formula; case; theory; remark; lg(r/s⁻¹) per free surface site, gas → TS, 1 Torr, 100 °C; lg(r/s⁻¹) per free surface site, gas → TS, 1 Torr, 200 °C; lg(r/s⁻¹) per free surface site, gas → TS, 1 Torr, 300 °C; lg(r/s⁻¹) per free surface site, gas → TS, 1 Torr, 400 °C; common logarithm of the rate constant in s⁻¹ for the adsorbed reactant to cross the barrier at 100 °C; common logarithm of the rate constant in s⁻¹ for the adsorbed reactant to cross the barrier at 200 °C
hydroxylated α-Al2O3(0001), with 15.3 bridging OH per nm²; "reaction O-AlMeCl* + H2O → O-AlCl(OH)* + CH4 (co-reactant's ligand exchange; following O-H* + AlMe2Cl → O-AlMeCl* + CH4; the grafted Al is bonded to one O and two OH of the surface), 1.37 nm² cell"; transition-state theory on ωB97M-V//r2SCAN+rVV10; r2SCAN+rVV10 missed its lab check on barriers; 0.3; 0.6; 0.8; 1.0; 3.1; 5.0